Calculated properties

## ZnAl₂O₄ spinel (Fd-3m, no. 227), (001) plane strained biaxially by +1.2%
PBEsol+U results
directionally averaged hole effective mass (harmonic mean): 1.394 mₑ